DFT results

Crystal	System	Functional	Remark	Enthalpy change of the reaction at 298 K [kJ/mol]	ΔG_rxn (100 °C, 1 bar) [kJ/mol]	ΔG_rxn (200 °C, 1 bar) [kJ/mol]	ΔG_rxn (300 °C, 1 bar) [kJ/mol]	ΔG_rxn (400 °C, 1 bar) [kJ/mol]
gas-phase reaction Zr(N(CH3)2)4 + Si(NH2)4 → Zr(NHSi(NH2)3)(N(CH3)2)3 + HN(CH3)2	second reactant: a molecular model of an amino group; surface modeled: silicon nitride	ωB97M-V//ωB97X-D3(BJ)	not checked against measurements; the new group bends back onto the metal, which a surface may not allow	-41.9	-42.6	-42.6	-42.5	-42.4
gas-phase ligand exchange Pt(MeCp)(CH3)3 + Al(CH3)2Cl → Pt(MeCp)(CH3)2Cl + Al(CH3)3	-	ωB97M-V//ωB97X-D3(BJ)	not checked against measurements	99.2	102.5	103.2	103.9	104.5